Task: estimate the optB88-vdW result for a (010) slab of monoclinic Ag₂SiTe₃ [P2₁/c, No. 14] (7.3 Å slab) (remark: doubtful: it includes the strain energy of another functional's geometry).
Answer: γ_surf 0.32 J m⁻²

Q: What does HISS give for the neutral point defect V_Cl (site 4 of 5) in rhombohedral Cl₅CuLi₄ [R3m, No. 160] (supercell of 40 atoms)?
A: The theoretical HOMO-LUMO energy gap ΔE_HL is 1.207 eV, the net spin magnetic moment per cell is 1 Bohr magnetons and the maximum spin magnetic moment on a single atom is 0.039 Bohr magnetons.

Q: What does HSEsol give for the point defect Br_Se in a sheet of NiSe₂ (nickel diselenide) (5.56% Br-doped)?
A: The theoretical largest energy gap near the Fermi level is 0.271 eV, the theoretical HOMO-LUMO energy gap ΔE_HL is 0.271 eV, the net spin magnetic moment per cell is 1 Bohr magnetons and the maximum spin magnetic moment on a single atom is 0.719 Bohr magnetons.

Task: estimate the PBEsol result for trigonal Au₂CaGa₂Sr [P-3m1, No. 164].
Answer: formation enthalpy -0.69 eV/atom